Simulation summary

G0W0 from r2SCAN predicts that Ge1 In4 S3 in I4/mmm, tetragonal has a G0W0 band narrowing at the Fermi level (r2SCAN starting point) of -2 %, an occupied bandwidth from G₀W₀ on top of r²SCAN of 7.58 eV and a G_0W_0(r²SCAN) QP spectral weight Z at the Fermi energy of 0.74.
G0W0 from r2SCAN predicts that Ca3Bi2O7 in Cmc21 has a G0W0 band narrowing at the Fermi level (r2SCAN starting point) of -9 %, an occupied bandwidth from G₀W₀ on top of r²SCAN of 1.46 eV and a G_0W_0(r²SCAN) QP spectral weight Z at the Fermi energy of 0.589.
G0W0 from r2SCAN gives Ba4 Bi3 O12 Pb1 in C2/m, monoclinic a G0W0 band narrowing at the Fermi level (r2SCAN starting point) of -10 %, an occupied bandwidth from G₀W₀ on top of r²SCAN of 13.96 eV and a G_0W_0(r²SCAN) QP spectral weight Z at the Fermi energy of 0.659.
G0W0 from r2SCAN predicts that Cs2HgAsBr6 in Fm-3m has a G0W0 band narrowing at the Fermi level (r2SCAN starting point) of -1 %, an occupied bandwidth from G₀W₀ on top of r²SCAN of 7.30 eV and a G_0W_0(r²SCAN) QP spectral weight Z at the Fermi energy of 0.679.
G0W0 from r2SCAN gives Sn4Se4Br in I4/m a G0W0 band narrowing at the Fermi level (r2SCAN starting point) of -3 %, an occupied bandwidth from G₀W₀ on top of r²SCAN of 8.04 eV and a G_0W_0(r²SCAN) QP spectral weight Z at the Fermi energy of 0.702.
G0W0 from r2SCAN predicts that Li1 Se4 Sn3 in I4/mmm, tetragonal has a G0W0 band narrowing at the Fermi level (r2SCAN starting point) of -4 %, an occupied bandwidth from G₀W₀ on top of r²SCAN of 8.53 eV and a G_0W_0(r²SCAN) QP spectral weight Z at the Fermi energy of 0.728.
G0W0 from r2SCAN predicts that AlB2-type HfB<sub>2</sub> in P6/mmm, hexagonal has a G0W0 band narrowing at the Fermi level (r2SCAN starting point) of -1 %, an occupied bandwidth from G₀W₀ on top of r²SCAN of 14.41 eV and a G_0W_0(r²SCAN) QP spectral weight Z at the Fermi energy of 0.783.
G0W0 from r2SCAN gives As3 Cd4 Rb1 in R-3m, rhombohedral a G0W0 band narrowing at the Fermi level (r2SCAN starting point) of -14 %, an occupied bandwidth from G₀W₀ on top of r²SCAN of 5.62 eV and a G_0W_0(r²SCAN) QP spectral weight Z at the Fermi energy of 0.717.
G0W0 from r2SCAN gives Ca5 H1 Sn3 in I4/mcm, tetragonal a G0W0 band narrowing at the Fermi level (r2SCAN starting point) of -10 %, an occupied bandwidth from G₀W₀ on top of r²SCAN of 3.13 eV and a G_0W_0(r²SCAN) QP spectral weight Z at the Fermi energy of 0.655.
G0W0 from r2SCAN predicts that Nb2 O6 Rb1 Sr1 in P4/mmm, tetragonal has a G0W0 band narrowing at the Fermi level (r2SCAN starting point) of 8 %, an occupied bandwidth from G₀W₀ on top of r²SCAN of 0.69 eV and a G_0W_0(r²SCAN) QP spectral weight Z at the Fermi energy of 0.629.
G0W0 from r2SCAN predicts that In1 S1 in Fm-3m, cubic has a G0W0 band narrowing at the Fermi level (r2SCAN starting point) of -1 %, an occupied bandwidth from G₀W₀ on top of r²SCAN of 7.82 eV and a G_0W_0(r²SCAN) QP spectral weight Z at the Fermi energy of 0.716.
G0W0 from r2SCAN predicts that Nb1 O6 Ti2 in P4<sub>2</sub>/mnm, tetragonal has a G0W0 band narrowing at the Fermi level (r2SCAN starting point) of 7 %, an occupied bandwidth from G₀W₀ on top of r²SCAN of 0.34 eV and a G_0W_0(r²SCAN) QP spectral weight Z at the Fermi energy of 0.532.